First-principles data

gas-phase dissociation Hf(OMe)4(NHMe2) → Hf(OMe)4 + HNMe2 | ωB97M-V//ωB97X-D3(BJ) (remark: not checked against measurements) | bond strength (BDE, 0 K) 0.78 eV
gas-phase dissociation ZnCl(OiPr) → ZnCl + OiPr | B2GP-PLYP-D3(BJ)//ωB97X-D3(BJ) (remark: not checked against measurements) | bond strength (BDE, 0 K) 3.65 eV
the gas-phase dissociation AlBr3(NCMe) → AlBr2(NCMe) + Br, NCMe: acetonitrile | ωB97M-V//ωB97X-D3(BJ) (remark: not checked against measurements) | bond strength (BDE, 0 K) 4.56 eV
the gas-phase dissociation SiF2(NiPr2) → SiF(NiPr2) + F | ωB97M-V//ωB97X-D3(BJ) (remark: not checked against measurements) | bond strength (BDE, 0 K) 4.35 eV
gas-phase dissociation BCl(NMe2) → BCl + NMe2 | PBE0-D3(BJ)//ωB97X-D3(BJ) (remark: not checked against measurements) | bond strength (BDE, 0 K) 3.89 eV
the gas-phase dissociation MoF3Cl2 → MoF2Cl2 + F | B2GP-PLYP-D3(BJ)//ωB97X-D3(BJ) (remark: not checked against measurements) | bond strength (BDE, 0 K) 3.72 eV
dissociation of HfF2 into HfF and F in the gas phase | r2SCAN-D4//ωB97X-D3(BJ) (remark: not checked against measurements; the spin-orbit correction may lower a closed shell slightly too much) | bond strength (BDE, 0 K) 6.85 eV
gas-phase dissociation Ir(iPr-amd) → Ir + iPr-amd, iPr-amd: N,N'-diisopropylacetamidinato | ωB97M-V//ωB97X-D3(BJ) (remark: not checked against measurements; includes a large, rough spin-orbit shift) | bond strength (BDE, 0 K) 3.09 eV
dissociation of As(O)H2 into As(O)H and H in the gas phase | r2SCAN-D4//ωB97X-D3(BJ) (remark: not checked against measurements) | bond strength (BDE, 0 K) 1.85 eV
the gas-phase dissociation SiF2(NH3) → SiF2 + NH3 | r2SCAN-D4//ωB97X-D3(BJ) (remark: not checked against measurements) | bond strength (BDE, 0 K) 0.73 eV
reaction Ir(SiH3)(CO)2(g) → Ir(SiH3)(CO)(g) + CO(g) | PBE0-D3(BJ)//ωB97X-D3(BJ) (remark: not checked against measurements) | bond strength (BDE, 0 K) 2.18 eV
dissociation of TaO2 into TaO and O in the gas phase | PBE0-D3(BJ)//ωB97X-D3(BJ) (remark: not checked against measurements) | bond strength (BDE, 0 K) 6.80 eV